DFT results

HSE06 gives the point defect Sn_Nb in ferroelectric LiNbO3 in R3c, #161 a magnitude of the Sn displacement from its lattice site for defect charge +3 of 0.40 Å, a d_NN(Sn–O) at q = +2 of 1.97 Å, a magnitude of the Sn displacement from its lattice site for defect charge +2 of 0.31 Å, a d_NN(Sn–O) at q = +1 of 1.98 Å and a magnitude of the Sn displacement from its lattice site for defect charge +1 of 0.17 Å.